Computed values

With PBEsol, we obtain for spinel NiCo₂S₄ a cell volume per atom of 13.9 A^3/atom.